bare Ru(0001) slab, surface Ru atom (bonded to 9 Ru, and to Cl of the adsorbate; level with the adsorbate-free surface's top heavy atom; one of 4 alike) beside intact adsorbed NbCl5, surface coverage 0.99 nm⁻² by r²SCAN+rVV10 → shortest bond length Ru-Ru 2.57 Å, longest bond length Ru-Ru 2.76 Å, bond length Ru-Cl (to the adsorbate) 2.54 Å